Simulation summary

Q: What does PET-MAD-S 1.6 (machine-learned potential) give for hexagonal Ti₄InSiN₂ (P6̄m2)?
A: The ΔEf is -1.3 eV atom⁻¹.

Q: What does OFR2 give for Pt7Ag4 (C2/m) (remark: doubtful: it includes the strain energy of another functional's geometry)?
A: The ΔEf is 0.0 eV atom⁻¹.